monoclinic KH3O2 (P21/c), neutral H vacancy (VH) (site 1 of 3), 24-atom host supercell by TM => net spin magnetisation per cell 1 μB, max. atomic spin moment ms 0.471 μB
monoclinic ordered Cd0.75Hg0.25Se0.5Te0.5 (Pm), Sb incorporated on the Se sublattice (SbSe) (next to 3 Cd and 1 Hg), substitution level 1/8 by MS-B86bl (remark: doubtful) => net spin magnetisation per cell 0.446 μB, max. atomic spin moment ms 0.079 μB
orthorhombic Al6P2As3Sb (Pmm2), neutral Al vacancy (VAl) (site 2 of 6), 24-atom host supercell by DFT (PBEsol) (remark: doubtful: the moment doesn't fit the electron count, so bands are partly filled on this k-mesh) => net spin magnetisation per cell 0.624 μB, max. atomic spin moment ms 0.078 μB
tetragonal Fe2RhAu (P4/mmm), neutral Fe-on-Rh antisite (FeRh), 32-atom host supercell by r2SCAN meta-GGA (remark: doubtful: the cells may differ in a second way, such as a distortion that only some of them made, so their differences needn't come from the stated change) => net spin magnetisation per cell 59.98 μB, max. atomic spin moment ms 3.293 μB
rhombohedral GaAl5P6 (R3), Ni incorporated on the Al sublattice (NiAl) (site 2 of 3), substitution level 1/20 by DD-RSH-CAM => net spin magnetisation per cell 3 μB, max. atomic spin moment ms 1.763 μB
ZrV2O7 (Pa-3), W substituting for Zr, 1 in 4 by PBEsol+U (remark: doubtful) => net spin magnetisation per cell 0.500 μB, max. atomic spin moment ms 0.136 μB
cubic calcium difluoride (CaF2) (Fm-3m), Ta incorporated on the Ca sublattice (TaCa), substitution level 1/8 by r2SCAN meta-GGA => net spin magnetisation per cell 1.074 μB, max. atomic spin moment ms 0.692 μB
tetragonal Ga2SSe2 (I41md), Ge incorporated on the Ga sublattice (GeGa), substitution level 1/12 by r2SCAN+rVV10 (remark: doubtful) => net spin magnetisation per cell 0.333 μB, max. atomic spin moment ms 0.055 μB
chalcopyrite silver selenogallate, P incorporated on the Se sublattice (PSe), substitution level 1/16 by r2SCAN meta-GGA => net spin magnetisation per cell 0.999 μB, max. atomic spin moment ms 0.262 μB
trigonal Ho2CN2O2 (P-3m1), Lu incorporated on the Ho sublattice (LuHo), substitution level 1/8 by SOGGA => net spin magnetisation per cell 28 μB, max. atomic spin moment ms 3.855 μB
cubic BaLa2O4 (Fd-3m), Rb incorporated on the Ba sublattice (RbBa), substitution level 1/4 by optB86b-vdW (remark: doubtful: the moment doesn't fit the electron count, so bands are partly filled on this k-mesh) => net spin magnetisation per cell 0.649 μB, max. atomic spin moment ms 0.064 μB
wolframite-type scandium orthotantalate (P2/c), Mn incorporated on the Ta sublattice (MnTa), substitution level 1/8 by r2SCAN+rVV10 => net spin magnetisation per cell 2 μB, max. atomic spin moment ms 2.030 μB
cubic PdNi7 (Fm-3m), neutral Ni-on-Pd antisite (NiPd), 32-atom host supercell by r2SCAN meta-GGA (remark: doubtful) => net spin magnetisation per cell 24.04 μB
Ta2Co3Al3 (P-4m2), Cu substituting for Co (next to 4 Al, 4 Co and 4 Ta), 1 in 12 by r2SCAN meta-GGA (remark: doubtful) => net spin magnetisation per cell 17.87 μB
monoclinic strontium orthogermanate (Sr2GeO4) (P21/c), Bi incorporated on the Sr sublattice (BiSr) (8-fold site), substitution level 1/8 by r2SCAN meta-GGA => net spin magnetisation per cell 1 μB
orthorhombic SrMg2WN4 (Pmn21), neutral Mg vacancy (VMg), 32-atom host supercell by DFT-LDA => net spin magnetisation per cell 1.996 μB, max. atomic spin moment ms 0.284 μB
3R-MoS2 (R3m), Rh substituting for Mo, 1 in 16 by DFT-LDA (remark: doubtful: the moment doesn't fit the electron count, so bands are partly filled on this k-mesh) => net spin magnetisation per cell 2.031 μB, max. atomic spin moment ms 0.452 μB
monoclinic disodium hexatitanate (Na2Ti6O13) (C2/m), Cd incorporated on the Na sublattice (CdNa), substitution level 1/4 by DFT-LDA => net spin magnetisation per cell 1 μB, max. atomic spin moment ms 0.211 μB
NbMo2Se6, neutral Se vacancy (VSe) (next to 3 Mo) in a sheet, 27-atom host supercell by HSE06 hybrid DFT (remark: doubtful) => net spin magnetisation per cell 0.000 μB, max. atomic spin moment ms 0.000 μB
zincblende gallium mononitride, Ru incorporated on the Ga sublattice (RuGa), substitution level 1/16 by r2SCAN meta-GGA => net spin magnetisation per cell 0.926 μB, max. atomic spin moment ms 0.479 μB
orthorhombic beryllium silicon nitride, Pd incorporated on the Be sublattice (PdBe), substitution level 1/8 by r2SCAN-L => net spin magnetisation per cell 2 μB, max. atomic spin moment ms 1.047 μB
Fr4IrO4 (C2/m), neutral O vacancy, 36-atom cell by mBEEF (remark: not the ground state) => net spin magnetisation per cell 10 μB, max. atomic spin moment ms 1.613 μB
monoclinic ordered Cd0.5Hg0.5S0.625Te0.375 (Pm), Bi incorporated on the Te sublattice (BiTe) (site 1 of 3), substitution level 1/6 by DFT (PBEsol) (remark: doubtful: the moment doesn't fit the electron count, so bands are partly filled on this k-mesh) => net spin magnetisation per cell 0.559 μB, max. atomic spin moment ms 0.124 μB
CuSiO3 (Pmma), V substituting for Cu, 25% V by rVV10 (remark: not the ground state) => net spin magnetisation per cell 3.927 μB, max. atomic spin moment ms 1.552 μB